Simulation summary

Pd$_2$CuSn (No. 11) | PBEsol | mean distance from the Pd site to its 12 nearest neighbours: 2.807 Å